Computed values

Q: What does r²SCAN-L give for Zr3TaC2N2 in R-3m, No. 166?
A: The N(E) within ~0.4 eV of E_F is 0.305 states/eV per atom.

Q: What does GGA-PBEsol give for neutral V_Pt in CrPt2Al in P4/mmm, No. 123 (supercell of 32 atoms)?
A: The N(E) within ~0.4 eV of E_F is 0.657 states/eV per atom, the near-E_F spin polarization is 35.20 %, the total magnetic moment per cell is 28.73 μ_B and the maximum atom-resolved spin moment is 3.183 μ_B.

Q: What does GGA-PBEsol give for neutral V_Si (site 2 of 8) in TiPt4Pd3Si8 in Pm, No. 6 (supercell of 32 atoms)?
A: The N(E) within ~0.4 eV of E_F is 0.388 states/eV per atom.

Q: What does r²SCAN+SOC give for Sb_Bi in Pd3Bi2S2 in I213, No. 199 (substituted fraction x = 1/8)?
A: The N(E) within ~0.4 eV of E_F is 0.300 states/eV per atom.